Formula & Symmetry & Case & Functional & Remark & Result \\
\hline
a single Mo adatom at a close-packed step of Mo(110) & - & - & r2SCAN+rVV10 & the slab's magnetism may be an artefact & adatom energy at the step bottom relative to the terrace -0.592 eV \\
amorphous SiO2 & - & one N2 molecule, at one cell's bottleneck, in a ring of 7 Si and 7 O atoms, centred 2.23 Å from the nearest atom of the undisturbed glass, closest contact N to O 2.54 Å & transition-state theory on r2SCAN+rVV10 & not checked against measurements; a learned potential made the glass; uncertain by an order of magnitude or more & log₁₀[P/(mol m⁻¹ s⁻¹ Pa⁻¹)] (that cell, dilute gas, 25 °C) -29.5; log₁₀[P/(mol m⁻¹ s⁻¹ Pa⁻¹)] (that cell, dilute gas, 200 °C) -24.2; log₁₀[P/(mol m⁻¹ s⁻¹ Pa⁻¹)] (that cell, dilute gas, 400 °C) -21.5; log₁₀[P/(mol m⁻¹ s⁻¹ Pa⁻¹)] (that cell, dilute gas, 900 °C) -18.6 \\
1/2 Nb₂Br₁₀(s) → NbBr₅(g) & - & molecular crystal, SG P1̄, 1 f.u./primitive cell & rev-vdW-DF2 & this method missed its lab check on differences between like compounds; this functional's sublimation energies depend on the pseudopotentials & sublimation energy at 0 K without ZPE 104.8 kJ/mol; enthalpy change on sublimation at 298 K 100.0 kJ/mol \\
Mo/Ti₃SiN₄/Mo sandwich with bcc (110) leads and ~10 Å of melt-quenched Ti₃SiN₄ & - & ground state among 3 small samples only, first-named layer at the bottom, close-packed rows parallel across the stack & r2SCAN + Landauer transport & this method missed its lab check on sharp joins of pure metals; a learned potential made the glass & specific resistance (resistance × area) 5.25 fΩ m²; ⟨R⟩, average electron reflection probability 85.9 %; Landauer–Büttiker conductance per unit area 0.1636 ×10¹⁵ S/m² \\
amorphous phase of In-Ga-Zn-O with 2:1:1 cation stoichiometry & - & Ga atom (bonded to 4 O at 1.80 to 1.89 Å), sample 4, generated by quenching, no defect introduced & LAK on r2SCAN geometries & such values missed their lab check; a learned potential made the glass & ⁷¹Ga quadrupole coupling C_Q (eQV_zz/h) -19.1 MHz \\
monoclinic HfO₂ & - & Liᵢ defect, total spin moment of 1 μB in the 0 charge state and 0 μB in the -1 charge state & HSE06 & one charge is never the lowest (negative U); such values missed their lab check & Franck–Condon energy E_FC in final charge state 0, from the ground-state geometry of initial charge state -1 0.87 eV; Huang–Rhys factor in charge state 0, starting from the geometry of charge state -1 26; energy of the effective phonon mode at charge 0, 1D configuration coordinate for the 0/-1 transition 26 meV; Franck–Condon energy E_FC in final charge state -1, from the ground-state geometry of initial charge state 0 0.70 eV; Huang–Rhys factor in charge state -1, starting from the geometry of charge state 0 19; energy of the effective phonon mode at charge -1, 1D configuration coordinate for the 0/-1 transition 27 meV \\
transition state for the gas-phase protolysis reaction MoCl₅ + CH₃OH → Mo(CH₃O)Cl₄ + HCl & - & on the doublet potential energy surface & ωB97X-D3(BJ) & - & distance between the Mo and Cl atoms of the bond being broken 2.63 Å; MBO of the breaking Mo–Cl bond 0.56; distance between the H and O atoms of the bond being broken 1.33 Å; MBO of the breaking H–O bond 0.28; forming Mo–O bond length 1.96 Å; Mayer bond index for the forming Mo-O bond 0.74 \\
ZnF₂ (bulk) & P42/mnm & etch reaction ZnF2(s) + pyridine(g) → ZnF2(py)(g) (py = pyridine) & RPBE//r2SCAN+rVV10 & only r2SCAN+rVV10 has a lab check's verdict & overall reaction energy per removed atom 0.51 eV \\
amorphous In-Ga-Zn oxide (In:Ga:Zn = 5:1:6) & - & In atom (bonded to 5 O; 2.63 Å from the defect) at interstitial H (charge -1; as a hydroxyl; nearest metals Zn at 2.5 Å, In at 2.6 Å, In at 2.6 Å, Ga at 2.7 Å and Zn at 2.9 Å) & LAK on r2SCAN geometries & such values missed their lab check, which had only other elements; a learned potential made the glass; it may ionize in a larger cell; metals trap two of the electrons, and in HSE06 such forms are almost never as stable as charge +1; the sign means little, as η is near 1 & ¹¹⁵In nuclear quadrupole coupling constant (C_Q) -137 MHz \\
thermal ALD of NiSi2 on Si-terminated NiSi2(111) from Ni(dmap)2, then Si2Cl6, then H2 & - & doses: 10 Pa for 2 s then 100 Pa for 10 s then 100 Pa for 10 s, with 5 s purges, dmap: 1-dimethylamino-2-propoxide & a mean-field microkinetic model on rev-vdW-DF2 (worse than guessing on published processes) & this model missed its lab check; growth from the precursor alone may be false; the model has no sink for the precursor's carbon, so any that stays limits growth; some by-products' volatility is assumed; saturation is unsure, as dense layers rebuild the surface; no growth of NiSi2, with solid SiO2 favoured; that may be false, as this functional puts deposition too far uphill & net Ni growth per cycle at 100 °C 0.00 atoms/nm²; net Si growth per cycle at 100 °C 0.00 atoms/nm² \\
amorphous In-Ga-Zn oxide (In:Ga:Zn = 4:1:1) & - & O atom (bonded to 2 In and 1 Ga; 2.88 Å from the defect) at an O vacancy holding one H (charge +1; as H on metal; the missing O was bonded to 2 In and 2 Ga; nearest metals Ga at 1.8 Å, Ga at 2.0 Å, In at 2.3 Å, In at 2.4 Å and Ga at 3.4 Å) & r²SCAN & such values missed their lab check; a learned potential made the glass & electric quadrupole coupling constant C_Q of the O-17 nucleus 3.73 MHz; η (EFG) 0.61 \\
Ge cluster model Ge(GeH₃)₂(OH)-GeH₃ undergoing Ge-Ge oxidation by HO₂⁻ in water & - & microsolvated by 3 additional waters, 1 mol/L etchant, concerted oxidation & ωB97M-V/C-PCM//B3LYP-D4 & this method missed its lab check; the change with temperature is unreliable; ωB97M-V's barriers for Ge and SiGe are far above those from measured etch rates & log10(k_Eyring/s⁻¹) per bond at 80 °C with 1 mol/L etchant 1.7 \\
gaseous MoO2 & - & name: molybdenum dioxide & ωB97M-V//ωB97X-D3(BJ) & - & energy change of the cation on relaxation from the neutral geometry -0.17 eV; ΔE for anion relaxation from the neutral equilibrium structure -0.28 eV \\
reaction RuCp2* → Ru(cyclo[CCHCHCHCH])(Cp)* + H* on Ru(10-11) & - & - & harmonic transition-state theory on r2SCAN+rVV10//rev-vdW-DF2 & the same calculation in rev-vdW-DF2 missed its lab check on barriers & log10 of the forward rate coefficient in s⁻¹ at 200 °C 10.5; log10 of the forward rate coefficient in s⁻¹ at 300 °C 10.9; log10 of the forward rate coefficient in s⁻¹ at 400 °C 11.2; log10(k_rev/s⁻¹) at 300 °C, per site at unit coverages -17.7; log10 of the reactive sticking probability at 300 °C 0.0 \\
zinc blende ZnO with Li on 4.17% of the cation sites and In on 4.17% of the cation sites & - & stress-free, one quasi-random Zn44Li2In2O48 cell & PBEsol & not checked against measurements & lattice constant a 4.561 Å \\
the gas-phase dissociative ionization e⁻ + Ru(O)H2 → Ru(O)H + H⁺ + 2 e⁻ & - & - & ωB97M-V//ωB97X-D3(BJ) & not checked against measurements & E_th (thermochemical, 0 K) 16.20 eV \\